Simulation summary

| Formula | Space group | System | Method | Remark | ΔE_sub [eV] |
|---|---|---|---|---|---|
| Mo4 S1 Se2 Te5 | Cm, #8 | As_Se (site 2 of 2), 1 out of 4 | SevenNet-0 (machine-learned potential) | doubtful: it includes the strain energy of another functional's geometry | 0.83 |